When HfTi7Zn4N4 (space group P-3m1) (middle pair) is calculated with DFT (r2SCAN), the D(E) averaged from about 0.4 eV below to about 0.4 eV above E_F is 0.471 states/eV per atom and the defect pairing energy (negative when pairing is favourable) is -0.027 eV.

We ran DFT-PBEsol on La2TiRh4Si3 (space group C222) and found that its D(E) averaged from about 0.4 eV below to about 0.4 eV above E_F is 0.682 states/eV per atom.

When a neutral interstitial krypton atom (Kr(i)) in tetragonal Mg3Zr (space group #123) (48-atom cell) is calculated with DFT (LDA), the D(E) averaged from about 0.4 eV below to about 0.4 eV above E_F is 0.599 states/eV per atom.

We ran DFT-PBEsol on sodium on the aluminum site (NaAl) in tetragonal Pt3Al (space group #127) (1 in 8) and found that its D(E) averaged from about 0.4 eV below to about 0.4 eV above E_F is 0.613 states/eV per atom.

When orthorhombic NbSe2 (space group #63) is calculated with r2SCAN+D3(BJ), the D(E) averaged from about 0.4 eV below to about 0.4 eV above E_F is 0.708 states/eV per atom.

We ran DFT (LDA) on a neutral carbon vacancy (VC) (next to 3 Mo and 3 Nb) in trigonal TaNbMo2C2 (space group #156) (24-atom cell) and found that its D(E) averaged from about 0.4 eV below to about 0.4 eV above E_F is 0.552 states/eV per atom.

We ran hybrid DFT (HSE06) on indium on the magnesium site (InMg) (14-fold site) in rhombohedral Mg4Rh2AuCu (space group #166) (1 in 16) and found that its D(E) averaged from about 0.4 eV below to about 0.4 eV above E_F is 0.320 states/eV per atom.

We ran DFT (LDA) on cobalt on the nickel site (CoNi) in hexagonal YNiP (space group #194) (1 in 12) and found that its D(E) averaged from about 0.4 eV below to about 0.4 eV above E_F is 0.526 states/eV per atom.

We ran hybrid DFT (HSE06) on Gd3Ag3Si2Ge (space group P-62m) and found that its D(E) averaged from about 0.4 eV below to about 0.4 eV above E_F is 0.139 states/eV per atom, its spin polarization near the Fermi level is 3.81 % and its highest spin magnetic moment among all atomic sites is 7.088 Bohr magnetons.

We ran DFT-PBEsol on monoclinic Pt12Si3Ge (space group #8) and found that its D(E) averaged from about 0.4 eV below to about 0.4 eV above E_F is 0.342 states/eV per atom and its alloy formation enthalpy from the C2/m parent compounds Pt3Si and Pt3Ge is 3.233 meV/atom.

When Fe substituting for V (8-fold site) in V3Ag2 (space group I4/mmm) (1 in 15) is calculated with hybrid DFT (HSE06), the D(E) averaged from about 0.4 eV below to about 0.4 eV above E_F is 0.580 states/eV per atom.

When a neutral P-on-C antisite (site 2 of 2) in Ti5C3P2 (space group R-3m) (40-atom cell) is calculated with HSE12, the D(E) averaged from about 0.4 eV below to about 0.4 eV above E_F is 0.281 states/eV per atom.

We ran DFT-PBEsol on the (001) surface plane of tetragonal Ca4Ir (space group #141) (8.1 Å film) and found that its D(E) averaged from about 0.4 eV below to about 0.4 eV above E_F is 0.673 states/eV per atom.

When trigonal Ti2WRu6Al3 (space group #164) is calculated with DFT (r2SCAN), the D(E) averaged from about 0.4 eV below to about 0.4 eV above E_F is 0.490 states/eV per atom.

When silver on the molybdenum site (AgMo) in MAX-phase Mo2GaC (25% Ag) is calculated with BEEF-vdW, the D(E) averaged from about 0.4 eV below to about 0.4 eV above E_F is 0.615 states/eV per atom.

We ran DFT-PBEsol on hexagonal RuCo5Cu2 (space group #187) and found that its D(E) averaged from about 0.4 eV below to about 0.4 eV above E_F is 1.013 states/eV per atom, its spin polarization near the Fermi level is -34.29 %, its polycrystalline shear modulus in the Voigt-Reuss-Hill approximation is 85.73 GPa, its aggregate Young's modulus Y (VRH) is 228.5 GPa, its C11 is 361.9 GPa and its C12 is 212.2 GPa.

We ran r2SCAN+SOC on tetragonal Ta4Ir5 (space group #139) (remark: doubtful: the cell's symmetry or starting geometry may have kept it from a lower structure) and found that its D(E) averaged from about 0.4 eV below to about 0.4 eV above E_F is 0.596 states/eV per atom.

When rhombohedral Ca4Zr3TaN8 (space group #166) is calculated with r2SCAN+D3(BJ), the D(E) averaged from about 0.4 eV below to about 0.4 eV above E_F is 0.128 states/eV per atom.

When tetragonal Zr4AlAs (space group #124) is calculated with hybrid DFT (HSE06), the D(E) averaged from about 0.4 eV below to about 0.4 eV above E_F is 0.474 states/eV per atom.

We ran r2SCAN+D3(BJ) on a neutral Se-on-Pt antisite (site 2 of 5) in Pt5S2Se3Te5 (space group P3m1) (60-atom cell) and found that its D(E) averaged from about 0.4 eV below to about 0.4 eV above E_F is 0.281 states/eV per atom.

We ran DFT (r2SCAN) on a neutral Al vacancy in Mg2CoAl3 (space group P63/mmc) (36-atom cell) and found that its D(E) averaged from about 0.4 eV below to about 0.4 eV above E_F is 0.485 states/eV per atom.

When a neutral vanadium vacancy (Vac(V)) (11-fold site) in hexagonal HfV6P4 (space group #187) (33-atom cell) is calculated with DFT (r2SCAN) (remark: doubtful: the average over energy may be far from the value at the Fermi level itself, and can even change the other way), the D(E) averaged from about 0.4 eV below to about 0.4 eV above E_F is 0.802 states/eV per atom.

When trigonal VPt3S8 (space group #164) is calculated with rVV10, the D(E) averaged from about 0.4 eV below to about 0.4 eV above E_F is 0.307 states/eV per atom, the spin polarization near the Fermi level is 65.96 % and the highest spin magnetic moment among all atomic sites is 1.249 Bohr magnetons.

We ran DFT (LDA) on Ni substituting for Mn in MnCo2Ge (space group Fm-3m) (1 in 8) and found that its D(E) averaged from about 0.4 eV below to about 0.4 eV above E_F is 0.588 states/eV per atom, its spin polarization near the Fermi level is 8.89 %, its net spin magnetic moment per cell is 36.88 Bohr magnetons and its highest spin magnetic moment among all atomic sites is 2.896 Bohr magnetons.